Relaxed structures from a DFT study of Cu on Ga's site at the Ga core of the Lomer edge dislocation in GaP (F-43m)

They can include metastable forms and reference structures, such as a clean host or a free molecule. Learned potentials proposed many of the starting structures, and made any amorphous part.

The defect in the dipole's cell (CuGa279P280, charge +1, net moment 1 μB), relaxed in r2SCAN:
560
Lattice="19.1433 -19.3605 -1.9294 19.1434 19.3605 1.9258 0 0 15.4207" pbc="T T T"
Ga 19.172 -17.299 -0.002
P 17.369 -15.865 -0.003
P 21.186 -15.915 -0.003
Ga 19.66 -11.765 -0.004
Ga 23.495 -11.799 -0.004
Ga 15.916 -11.667 -0.004
Ga 12.153 -11.505 -0.004
P 21.595 -10.382 -0.005
P 25.491 -10.45 -0.004
P 10.21 -10.257 -0.003
P 14.085 -10.256 -0.005
P 17.823 -10.328 -0.006
Ga 8.285 -6.433 0.004
Ga 12.129 -6.423 0
Ga 15.891 -6.282 -0.019
Ga 19.601 -6.205 -0.007
Ga 23.452 -6.203 -0.003
Ga 27.38 -6.123 -0.003
Ga 31.325 -6.126 -0.003
P 10.206 -5.184 0.016
P 6.461 -5.028 0.002
P 13.956 -5.013 -0.004
P 17.676 -4.799 -0.026
P 21.477 -4.82 -0.005
P 25.359 -4.769 -0.003
P 33.351 -4.772 -0.003
P 29.355 -4.656 -0.003
Ga 8.994 -1.175 0.031
Ga 11.414 -1.174 0.031
Ga 5.321 -0.784 0.006
Ga 15.095 -0.774 0.004
Ga 1.469 -0.713 0.001
Ga 18.951 -0.747 -0.017
Ga 22.833 -0.676 -0.006
Ga 35.874 -0.669 -0.004
Ga 26.786 -0.579 -0.003
Ga 31.925 -0.576 -0.004
P 18.79 -18.645 1.925
Ga 17.588 -14.504 1.925
Ga 21.398 -14.546 1.925
P 23.407 -13.196 1.924
P 19.545 -13.132 1.924
P 15.841 -12.99 1.924
Ga 10.209 -8.969 1.925
Ga 14.082 -8.961 1.92
Ga 17.83 -8.987 1.921
Ga 21.602 -8.992 1.922
Ga 25.486 -9.02 1.924
Ga 29.35 -9.027 1.925
P 8.266 -7.721 1.931
P 12.148 -7.708 1.928
P 15.956 -7.605 1.914
P 19.693 -7.581 1.92
P 23.534 -7.609 1.923
P 27.419 -7.56 1.925
Ga 10.203 -3.888 1.933
Ga 6.567 -3.718 1.931
Ga 13.845 -3.709 1.928
Ga 17.474 -3.473 1.921
Ga 21.29 -3.454 1.925
Ga 25.226 -3.373 1.925
Ga 33.482 -3.374 1.924
Ga 29.354 -3.224 1.924
P 8.448 -2.437 1.936
P 11.96 -2.437 1.936
P 4.915 -2.128 1.929
P 15.499 -2.121 1.925
P 19.293 -2.061 1.934
P 23.148 -2.033 1.926
P 35.561 -2.033 1.924
P 27.156 -1.928 1.925
P 31.554 -1.928 1.924
Ga 7.862 1.844 1.932
Ga 12.549 1.841 1.931
Ga 3.887 2.019 1.929
Ga 16.526 2.005 1.919
Ga 20.385 2.05 1.928
Ga 24.178 2.111 1.925
Ga 34.532 2.12 1.923
Ga 27.706 2.574 1.924
Ga 31.006 2.575 1.924
P 10.203 2.993 1.929
P 5.991 3.336 1.927
P 14.421 3.33 1.926
P 18.372 3.434 1.927
P 22.193 3.481 1.926
P 25.76 3.766 1.925
P 32.948 3.773 1.924
P 29.355 4.122 1.925
Ga 8.267 7.427 1.927
Ga 12.142 7.423 1.929
Ga 16.061 7.546 1.924
Ga 19.897 7.573 1.923
Ga 23.64 7.669 1.92
Ga 27.413 7.847 1.923
P 10.206 8.889 1.927
P 14.067 8.902 1.926
P 17.964 8.961 1.925
P 21.735 9.011 1.924
P 25.474 9.084 1.922
Ga 23.681 13.043 1.925
Ga 16.11 13.148 1.926
Ga 19.963 13.131 1.926
P 18.092 14.53 1.926
P 21.901 14.516 1.927
P 17.662 -4.833 3.85
Ga 19.172 -17.299 3.852
P 17.369 -15.864 3.852
P 21.186 -15.915 3.852
Ga 19.66 -11.764 3.852
Ga 23.495 -11.799 3.852
Ga 15.916 -11.667 3.852
Ga 12.156 -11.501 3.853
P 25.492 -10.452 3.852
P 21.595 -10.381 3.852
P 10.21 -10.257 3.854
P 14.089 -10.251 3.852
P 17.822 -10.325 3.852
Ga 8.287 -6.425 3.854
Ga 12.124 -6.416 3.853
Ga 15.879 -6.303 3.851
Ga 19.6 -6.216 3.851
Ga 23.455 -6.208 3.852
Ga 27.381 -6.124 3.852
Ga 31.325 -6.126 3.852
P 10.204 -5.173 3.855
P 6.456 -5.031 3.855
P 13.957 -5.022 3.853
P 21.476 -4.827 3.852
P 25.359 -4.769 3.852
P 33.35 -4.772 3.852
P 29.355 -4.656 3.852
Ga 8.994 -1.182 3.855
Ga 11.414 -1.182 3.855
Ga 5.321 -0.786 3.855
Ga 15.093 -0.785 3.853
Ga 1.468 -0.713 3.855
Ga 18.948 -0.714 3.852
Ga 22.834 -0.674 3.853
Ga 35.874 -0.67 3.851
Ga 26.787 -0.577 3.852
Ga 31.925 -0.576 3.852
P 7.424 0.519 3.855
P 12.987 0.517 3.854
P 3.519 0.67 3.855
P 16.896 0.669 3.854
P 20.773 0.711 3.855
P 24.661 0.782 3.853
P 34.05 0.788 3.851
P 28.235 1.294 3.852
P 30.476 1.295 3.852
Ga 10.204 4.464 3.854
Ga 6.153 4.723 3.854
Ga 14.258 4.713 3.854
Ga 18.156 4.798 3.855
Ga 21.971 4.84 3.855
Ga 25.662 5.086 3.853
Ga 33.048 5.095 3.851
Ga 29.358 5.368 3.852
P 8.246 5.978 3.853
P 12.165 5.974 3.854
P 16.149 6.153 3.855
P 20.014 6.21 3.855
P 23.72 6.354 3.854
P 27.421 6.569 3.852
P 31.29 6.577 3.851
Ga 14.074 10.334 3.854
Ga 17.958 10.351 3.854
Ga 21.73 10.35 3.853
Ga 25.479 10.372 3.854
P 16.031 11.743 3.854
P 23.609 11.726 3.853
P 12.144 11.798 3.854
P 19.868 11.761 3.854
Ga 18.273 15.906 3.854
Ga 22.088 15.875 3.855
P 20.274 17.296 3.853
P 18.791 -18.645 5.78
Ga 17.588 -14.504 5.78
Ga 21.399 -14.547 5.78
P 23.408 -13.198 5.781
P 19.545 -13.133 5.78
P 15.84 -12.991 5.78
Ga 10.21 -8.967 5.782
Ga 14.082 -8.961 5.783
Ga 17.83 -8.987 5.782
Ga 21.603 -8.992 5.78
Ga 25.486 -9.021 5.779
Ga 29.351 -9.028 5.779
P 8.268 -7.717 5.78
P 12.148 -7.707 5.779
P 15.956 -7.606 5.787
P 19.693 -7.581 5.782
P 23.534 -7.61 5.78
P 27.419 -7.56 5.779
Ga 10.203 -3.887 5.776
Ga 6.568 -3.717 5.78
Ga 13.845 -3.709 5.778
Ga 17.475 -3.474 5.779
Ga 21.29 -3.455 5.779
Ga 25.226 -3.373 5.78
Ga 33.481 -3.374 5.779
Ga 29.354 -3.224 5.78
P 8.448 -2.436 5.775
P 11.96 -2.436 5.775
P 4.915 -2.128 5.781
P 15.499 -2.121 5.78
P 19.293 -2.062 5.769
P 23.148 -2.033 5.78
P 35.56 -2.033 5.779
P 27.156 -1.929 5.78
P 31.554 -1.927 5.779
Ga 7.862 1.845 5.777
Ga 12.548 1.842 5.777
Ga 3.887 2.019 5.78
Ga 16.526 2.005 5.79
Ga 20.385 2.049 5.782
Ga 24.178 2.111 5.782
Ga 34.532 2.121 5.778
Ga 27.706 2.574 5.779
Ga 31.006 2.575 5.78
P 10.203 2.993 5.78
P 5.991 3.336 5.781
P 14.421 3.33 5.783
P 18.372 3.433 5.784
P 22.193 3.48 5.785
P 25.76 3.766 5.78
P 32.948 3.773 5.779
P 29.355 4.122 5.779
Ga 8.268 7.425 5.78
Ga 12.142 7.423 5.78
Ga 16.061 7.546 5.785
Ga 19.897 7.573 5.786
Ga 23.639 7.668 5.788
Ga 27.413 7.848 5.781
P 10.207 8.888 5.78
P 14.067 8.902 5.782
P 17.964 8.961 5.784
P 21.735 9.012 5.785
P 25.473 9.082 5.785
Ga 23.68 13.043 5.781
Ga 16.109 13.148 5.782
Ga 19.962 13.132 5.781
P 18.091 14.53 5.781
P 21.899 14.515 5.781
Ga 19.174 -17.299 7.707
P 17.37 -15.865 7.708
P 21.189 -15.916 7.708
Ga 19.661 -11.765 7.708
Ga 23.495 -11.799 7.708
Ga 15.916 -11.667 7.708
Ga 12.153 -11.505 7.709
P 25.491 -10.45 7.708
P 21.595 -10.382 7.708
P 10.209 -10.257 7.709
P 14.084 -10.255 7.709
P 17.823 -10.328 7.709
Ga 8.287 -6.43 7.706
Ga 12.13 -6.421 7.706
Ga 15.89 -6.284 7.719
Ga 19.601 -6.206 7.708
Ga 23.452 -6.204 7.706
Ga 27.38 -6.123 7.707
Ga 31.325 -6.126 7.707
P 10.207 -5.183 7.694
P 6.462 -5.027 7.709
P 13.957 -5.014 7.709
P 17.675 -4.803 7.724
P 21.477 -4.821 7.708
P 25.359 -4.77 7.707
P 33.35 -4.772 7.707
P 29.354 -4.656 7.707
Ga 8.995 -1.173 7.68
Ga 11.415 -1.173 7.679
Ga 5.321 -0.784 7.703
Ga 15.095 -0.774 7.702
Ga 18.949 -0.752 7.722
Ga 1.469 -0.713 7.708
Ga 22.833 -0.677 7.713
Ga 35.874 -0.669 7.706
Ga 26.786 -0.579 7.708
Ga 31.924 -0.576 7.707
P 7.424 0.522 7.705
P 12.985 0.523 7.707
P 3.52 0.671 7.709
P 16.903 0.671 7.721
P 20.767 0.7 7.703
P 24.66 0.779 7.708
P 34.05 0.787 7.706
P 28.235 1.293 7.706
P 30.476 1.294 7.707
Ga 10.201 4.471 7.7
Ga 6.154 4.721 7.709
Ga 14.248 4.715 7.71
Ga 18.152 4.787 7.718
Ga 21.958 4.817 7.723
Ga 25.659 5.082 7.71
Ga 33.047 5.094 7.707
Ga 29.356 5.367 7.707
P 8.244 5.98 7.708
P 12.16 5.979 7.706
P 16.146 6.148 7.713
P 20.01 6.202 7.716
P 23.71 6.339 7.719
P 27.417 6.566 7.709
P 31.289 6.576 7.706
Ga 14.073 10.334 7.71
Ga 17.957 10.353 7.711
Ga 21.73 10.354 7.712
Ga 25.482 10.378 7.709
P 16.03 11.743 7.71
P 23.61 11.729 7.71
P 12.143 11.798 7.709
P 19.867 11.762 7.709
Ga 18.273 15.906 7.708
Ga 22.089 15.875 7.707
P 20.274 17.296 7.708
P 18.796 -18.645 9.635
Ga 17.588 -14.505 9.635
Ga 21.4 -14.548 9.635
P 23.408 -13.198 9.635
P 19.546 -13.134 9.635
P 15.84 -12.992 9.635
Ga 10.21 -8.969 9.636
Ga 14.081 -8.962 9.636
Ga 17.834 -8.986 9.636
Ga 21.602 -8.988 9.635
Ga 25.483 -9.016 9.636
Ga 29.349 -9.027 9.635
P 8.27 -7.715 9.636
P 12.147 -7.706 9.635
P 15.956 -7.609 9.638
P 19.694 -7.577 9.636
P 23.531 -7.603 9.637
P 27.418 -7.559 9.635
Ga 10.205 -3.926 9.624
Ga 6.557 -3.723 9.64
Ga 13.861 -3.708 9.639
Ga 21.247 -3.422 9.62
Ga 25.221 -3.371 9.634
Ga 33.482 -3.374 9.635
Ga 29.352 -3.224 9.635
P 8.468 -2.45 9.596
P 11.943 -2.449 9.596
P 4.92 -2.123 9.635
P 15.496 -2.101 9.638
P 23.145 -2.041 9.635
P 35.563 -2.032 9.634
P 27.155 -1.93 9.635
P 31.555 -1.928 9.634
Ga 7.877 1.848 9.623
Ga 12.522 1.851 9.624
Ga 3.892 2.02 9.634
Ga 24.172 2.1 9.64
Ga 34.532 2.12 9.633
Ga 27.702 2.571 9.634
Ga 31.003 2.574 9.635
P 10.197 3.005 9.631
P 5.999 3.332 9.638
P 14.397 3.334 9.637
P 18.357 3.412 9.643
P 25.753 3.76 9.637
P 32.947 3.772 9.634
P 29.351 4.12 9.634
Ga 8.267 7.427 9.636
Ga 12.14 7.423 9.636
Ga 16.06 7.545 9.64
Ga 19.897 7.574 9.64
Ga 23.641 7.673 9.639
Ga 27.412 7.848 9.636
P 10.205 8.889 9.636
P 14.066 8.901 9.637
P 17.963 8.961 9.638
P 21.734 9.013 9.638
P 25.475 9.086 9.637
Ga 23.682 13.045 9.638
Ga 16.109 13.148 9.637
Ga 19.963 13.132 9.636
P 18.092 14.531 9.636
P 21.901 14.517 9.635
Ga 17.502 -3.41 9.654
P 19.324 -1.971 9.694
Ga 16.488 1.991 9.671
Ga 20.346 1.985 9.659
P 22.167 3.437 9.656
Ga 19.174 -17.299 11.563
P 17.37 -15.866 11.562
P 21.189 -15.917 11.562
Ga 19.661 -11.765 11.562
Ga 23.495 -11.799 11.562
Ga 15.916 -11.668 11.563
Ga 12.153 -11.506 11.563
P 21.595 -10.381 11.562
P 25.491 -10.45 11.563
P 10.209 -10.258 11.563
P 14.084 -10.256 11.562
P 17.824 -10.329 11.562
Ga 8.288 -6.432 11.565
Ga 12.128 -6.422 11.563
Ga 15.893 -6.286 11.561
Ga 19.606 -6.199 11.562
Ga 23.439 -6.189 11.562
Ga 27.377 -6.122 11.563
Ga 31.324 -6.125 11.563
P 10.207 -5.177 11.565
P 6.461 -5.028 11.566
P 13.957 -5.014 11.563
P 17.672 -4.803 11.56
P 21.468 -4.796 11.562
P 25.356 -4.767 11.562
P 33.35 -4.772 11.562
P 29.353 -4.656 11.563
Ga 8.883 -1.291 11.565
Ga 11.526 -1.289 11.565
Ga 5.323 -0.794 11.565
Ga 15.105 -0.756 11.561
Ga 1.474 -0.714 11.565
Cu 18.859 -0.7 11.562
Ga 22.804 -0.686 11.564
Ga 35.876 -0.67 11.562
Ga 26.78 -0.582 11.563
Ga 31.924 -0.576 11.562
P 7.461 0.525 11.565
P 12.94 0.531 11.565
P 20.696 0.596 11.57
P 3.531 0.674 11.565
P 16.938 0.665 11.566
P 24.645 0.768 11.564
P 34.051 0.787 11.561
P 28.231 1.291 11.561
P 30.472 1.293 11.562
Ga 10.2 4.471 11.565
Ga 6.155 4.722 11.565
Ga 14.244 4.716 11.565
Ga 18.154 4.784 11.566
Ga 21.961 4.823 11.565
Ga 25.658 5.082 11.563
Ga 33.047 5.093 11.561
Ga 29.354 5.365 11.562
P 8.244 5.98 11.565
P 12.158 5.98 11.565
P 16.146 6.145 11.565
P 20.009 6.203 11.565
P 23.712 6.343 11.564
P 27.417 6.566 11.562
P 31.287 6.573 11.561
Ga 14.073 10.334 11.565
Ga 17.957 10.353 11.565
Ga 21.73 10.354 11.565
Ga 25.483 10.379 11.563
P 16.029 11.743 11.564
P 23.61 11.729 11.564
P 12.143 11.798 11.564
P 19.867 11.763 11.564
Ga 18.275 15.906 11.564
Ga 22.09 15.872 11.563
P 20.278 17.297 11.563
P 19.326 -1.966 13.432
P 18.791 -18.645 13.491
Ga 17.588 -14.505 13.49
Ga 21.399 -14.548 13.49
P 23.408 -13.198 13.489
P 19.546 -13.134 13.489
P 15.84 -12.992 13.49
Ga 10.21 -8.969 13.491
Ga 14.081 -8.962 13.488
Ga 17.834 -8.986 13.488
Ga 21.602 -8.988 13.489
Ga 25.483 -9.016 13.489
Ga 29.349 -9.027 13.491
P 8.27 -7.716 13.493
P 12.148 -7.706 13.491
P 15.956 -7.609 13.485
P 19.694 -7.577 13.487
P 23.531 -7.603 13.487
P 27.418 -7.559 13.49
Ga 10.203 -3.928 13.505
Ga 6.556 -3.724 13.492
Ga 13.859 -3.708 13.486
Ga 17.501 -3.406 13.461
Ga 21.25 -3.421 13.502
Ga 25.222 -3.372 13.491
Ga 33.483 -3.374 13.49
Ga 29.353 -3.224 13.49
P 8.468 -2.451 13.534
P 11.94 -2.449 13.535
P 4.92 -2.123 13.495
P 15.495 -2.099 13.487
P 23.147 -2.04 13.492
P 35.563 -2.032 13.489
P 27.156 -1.93 13.491
P 31.555 -1.928 13.49
Ga 7.878 1.847 13.506
Ga 12.523 1.85 13.505
Ga 3.893 2.019 13.496
Ga 16.49 1.992 13.457
Ga 20.351 1.99 13.473
Ga 24.172 2.101 13.487
Ga 34.532 2.12 13.489
Ga 27.702 2.57 13.49
Ga 31.003 2.574 13.489
P 10.198 3.005 13.498
P 5.999 3.332 13.491
P 14.397 3.334 13.494
P 18.358 3.413 13.489
P 22.169 3.442 13.476
P 25.753 3.76 13.489
P 32.947 3.772 13.489
P 29.351 4.119 13.489
Ga 8.267 7.427 13.493
Ga 12.14 7.423 13.494
Ga 16.06 7.545 13.49
Ga 19.897 7.574 13.49
Ga 23.641 7.673 13.489
Ga 27.412 7.847 13.489
P 10.205 8.889 13.493
P 14.066 8.901 13.492
P 17.963 8.961 13.492
P 21.735 9.012 13.491
P 25.476 9.086 13.49
Ga 23.68 13.043 13.492
Ga 16.109 13.148 13.492
Ga 19.963 13.132 13.492
P 18.092 14.531 13.491
P 21.901 14.517 13.491
P 7.424 0.521 15.424
P 12.984 0.522 15.423
P 3.52 0.671 15.421
P 16.903 0.672 15.409
P 20.769 0.703 15.428
P 24.661 0.78 15.419
P 34.05 0.787 15.417
P 28.235 1.293 15.418
P 30.476 1.294 15.417
Ga 10.202 4.471 15.429
Ga 6.154 4.721 15.42
Ga 14.248 4.716 15.42
Ga 18.152 4.788 15.412
Ga 21.959 4.819 15.408
Ga 25.658 5.082 15.416
Ga 33.047 5.093 15.416
Ga 29.354 5.365 15.417
P 8.244 5.98 15.421
P 12.16 5.979 15.423
P 16.146 6.148 15.418
P 20.01 6.202 15.415
P 23.711 6.34 15.41
P 27.417 6.566 15.416
P 31.287 6.574 15.416
Ga 14.073 10.334 15.419
Ga 17.957 10.352 15.418
Ga 21.73 10.353 15.418
Ga 25.483 10.378 15.417
P 16.03 11.743 15.419
P 23.61 11.728 15.419
P 12.143 11.798 15.419
P 19.868 11.762 15.419
Ga 18.275 15.905 15.419
Ga 22.09 15.872 15.42
P 20.278 17.297 15.419
